* amorphous Ga2O3, Ga atom (with a share of the trapped electrons; neighbours O at 1.88, 1.97, 1.97 and 2.19 Å; nearest metal Ga at 2.41 Å; 3.28 Å from the defect) at interstitial H (charge -1; as a hydroxyl; nearest metals Ga at 2.4 Å, Ga at 2.5 Å, Ga at 2.7 Å, Ga at 3.3 Å and Ga at 3.3 Å): LAK ΔSCF on r²SCAN geometries (remark: not checked against measurements; a learned potential made the glass; metals trap two of the electrons; includes a lasting rearrangement of the glass; without the cell's charged background, about 0.2 eV higher per unit of positive charge) core-level Ga 2p binding-energy shift (relative to its element's mean in the defect-free film) -0.91 eV
* HNMe2 adsorbed on fluorinated anatase TiO2(001), with 4.7 terminal F per nm², adsorbed as the whole molecule, 0.78 per square nanometre: r²SCAN+rVV10 (remark: not checked against measurements; the real surface's reconstruction is left out) adsorption energy (negative if bound) -1.63 eV
* gaseous SiCl2(OtBu), name: (tert-butoxo)dichlorosilicon: binary-encounter-Bethe (BEB) theory on G0W0 levels//ωB97X-D3(BJ) (remark: this method missed its lab check) peak total electron-impact ionization cross section 22.6 Å²
* Zr_Ga-doped α-Ga2O3 (R-3c) at 6.25% Ga-site occupancy (2.6×10^21 cm^-3), periodic dopants in the neutral charge state, lattice vectors of the r2SCAN-relaxed undoped host, spin-orbit effects omitted: HSE06 on r²SCAN geometries (remark: not checked against measurements) calculated band gap of the undoped host 4.616 eV